Compound & Space group & Theory & Result \\
\hline
AlB2-type ZrB2 & P6/mmm & HSE06 hybrid DFT & density of states N(E) averaged over approximately E_F ± 0.4 eV 0.093 states/eV per atom \\
La6 N4 S1 Se1 & No. 12 & r2SCAN+SOC & density of states N(E) averaged over approximately E_F ± 0.4 eV 0.249 states/eV per atom \\
SrNbO3 & R-3c & DFT-LDA & density of states N(E) averaged over approximately E_F ± 0.4 eV 0.250 states/eV per atom \\
S2 Ta3 & No. 139 & r2SCAN+D3(BJ) & density of states N(E) averaged over approximately E_F ± 0.4 eV 0.503 states/eV per atom; frequency of the highest optical mode at Γ in the computed cell 317.2 cm⁻¹ \\
Co2 Ni1 & No. 164 & DFT (PBEsol) & density of states N(E) averaged over approximately E_F ± 0.4 eV 1.105 states/eV per atom; spin polarization near the Fermi level -60.20 %; frequency of the highest optical mode at Γ in the computed cell 286.6 cm⁻¹; largest single-site spin moment (m_max) 1.660 μB \\
TaMn2S6 & C2/m & HSE06 hybrid DFT & density of states N(E) averaged over approximately E_F ± 0.4 eV 0.250 states/eV per atom; spin polarization near the Fermi level 58.72 %; largest single-site spin moment (m_max) 3.526 μB \\
C2 Ir1 Pt1 Sr2 & No. 47 & r2SCAN meta-GGA & density of states N(E) averaged over approximately E_F ± 0.4 eV 0.367 states/eV per atom; frequency of the highest optical mode at Γ in the computed cell 968.1 cm⁻¹ \\
Mo5 Nb2 Ta4 W1 & No. 139 & DFT-LDA & density of states N(E) averaged over approximately E_F ± 0.4 eV 0.721 states/eV per atom \\
Mg1 Pt2 Sc1 Y1 & No. 22 & HSE06 hybrid DFT & density of states N(E) averaged over approximately E_F ± 0.4 eV 0.535 states/eV per atom \\
NaCl-type CuO & - & HSE06+D3(BJ) & density of states N(E) averaged over approximately E_F ± 0.4 eV 0.559 states/eV per atom; frequency of the highest optical mode at Γ in the computed cell 477.3 cm⁻¹ \\
As3 Hf2 Mg2 P1 & No. 6 & r2SCAN meta-GGA & density of states N(E) averaged over approximately E_F ± 0.4 eV 0.145 states/eV per atom; frequency of the highest optical mode at Γ in the computed cell 279.2 cm⁻¹; energy relative to the composition-weighted average of MgHfAs2 and MgHfP2 in their R-3m forms 3.467 meV/atom \\
Co6 Mo1 W1 & No. 65 & r2SCAN meta-GGA & density of states N(E) averaged over approximately E_F ± 0.4 eV 0.783 states/eV per atom; spin polarization near the Fermi level -27.83 %; largest single-site spin moment (m_max) 1.486 μB \\
Ag1 Hf4 Ir1 & No. 123 & r2SCAN+SOC & density of states N(E) averaged over approximately E_F ± 0.4 eV 0.531 states/eV per atom \\
Al3 Cu2 Ni1 & No. 74 & BEEF-vdW & density of states N(E) averaged over approximately E_F ± 0.4 eV 0.307 states/eV per atom; energy relative to the composition-weighted average of AlCu and AlNi in their P6/mmm forms -15.16 meV/atom \\
P4 Se3 Ta4 Te1 & No. 5 & HSE06 hybrid DFT & density of states N(E) averaged over approximately E_F ± 0.4 eV 0.283 states/eV per atom; energy relative to the composition-weighted average of TaPSe and TaPTe in their Immm forms 20.70 meV/atom \\
Fe1 Ta1 Te3 & No. 11 & MS-B86bl & density of states N(E) averaged over approximately E_F ± 0.4 eV 0.546 states/eV per atom; spin polarization near the Fermi level -22.91 %; largest single-site spin moment (m_max) 2.445 μB \\